compound, system, method, remark, result
"SiO2 (amorphous, free surface OH: 1.4 nm⁻²)", "etch step (*O)3Si(OH) + HF(g) + H2O(g) → (*O)2SiF(OH) + *OH + H2O(g) (HF breaking the Si-O back bond, with H2O as the proton's relay), Si site with initial Si-O bond lengths of 1.62, 1.63, 1.65 and 1.66 Å, cleavage of the 1.66 Å bond, 1.45 nm² surface cell", transition-state theory on RPBE//r2SCAN+rVV10, "r2SCAN+rVV10 missed its lab check on barriers; a lower adsorbed state, with the proton already passed, may exist; one patch of a glass that a learned potential made; one site of one small amorphous model; the surface is metastable, as it has a lower form", "log10 of the rate constant of crossing the barrier in s⁻¹ (from the adsorbed state, 25 °C) -4.1; log10 of the rate constant of crossing the barrier in s⁻¹ (from the adsorbed state, 250 °C) 2.7; log10 of the rate constant of crossing the barrier in s⁻¹ (from the adsorbed state, 600 °C) 6.3"
otherwise H-covered Si(001)-2×1, "reaction Cl* + H* → HCl(g) (recombinative desorption) with one atom from each of two neighbouring top atoms that aren't dimerised (SiH-Cl and GeH-H), 2.36 nm² cell", transition-state theory on r2SCAN+rVV10, this method missed its lab check on barriers; a lower path may exist, log10 of the rate constant of crossing the barrier in s⁻¹ (400 °C) -1.5; log10 of the rate constant of crossing the barrier in s⁻¹ (600 °C) 1.9; log10 of the rate constant of crossing the barrier in s⁻¹ (800 °C) 4.0; log10 of the rate constant of crossing the barrier in s⁻¹ (1000 °C) 5.4
Cl-covered Si(001)-2×1, "reaction P(SiH3)3(g) + Cl* → P(SiH3)2* + SiH3Cl(g) (exchange with a surface group; the two bonds swap partners) at a surface Ge atom next to Ge, 2.36 nm² cell", transition-state theory on rev-vdW-DF2//r2SCAN+rVV10, not checked against measurements, "log10 of the rate constant of crossing the barrier in s⁻¹ (from the adsorbed state, 800 °C) 5.1"
otherwise clean Ge(001)-2×1 at ε∥ = −3.0%, "reaction H* + H* → H2(g) (recombinative desorption) at the two atoms of one dimer (Ge-H and Ge-H), surface supercell of 2.41 nm²", transition-state theory on r2SCAN+rVV10, this method missed its lab check on barriers; a higher saddle may lie on the way; other bonds change too; the surface rearranged as it relaxed, log10 of the rate constant of crossing the barrier in s⁻¹ (300 °C) -3.1; log10 of the rate constant of crossing the barrier in s⁻¹ (400 °C) -0.6; log10 of the rate constant of crossing the barrier in s⁻¹ (500 °C) 1.3